First-principles data

Calculations on the etch step *TiCl3 + HCl(g) → *TiCl3-Cl + H (on 1 Cl) (HCl splitting its H-Cl bond; once the site has reacted with 3 HCl) on clean (001) surface of anatase TiO2 (cell area 1.28 nm²) with rev-vdW-DF2//r2SCAN+rVV10 (remark: not checked against measurements; a barrierless path may exist; a higher saddle may lie on the way; other bonds change too; the product isn't quite the equation's; the saddle covers only a later part of the step; the saddle covers only part of the step; the surface is metastable, as it has a lower form) yield a reverse reaction barrier of 0.32 eV.

With HSE06 on r2SCAN geometries, we obtain for an O atom (bonded to 2 In, 1 Ga and 1 Zn; 3.54 Å from the defect) at an O vacancy (charge +2; the missing O was bonded to 2 In and 2 Zn; nearest metals Zn at 2.1 Å, In at 2.2 Å, In at 2.4 Å, Zn at 3.1 Å and In at 3.8 Å) in amorphous mixed oxide of indium, gallium and zinc in the atomic proportions 3:1:1 (remark: such values missed their lab check; a learned potential made the glass) a ¹⁷O QCC (C_Q) of 1.25 MHz.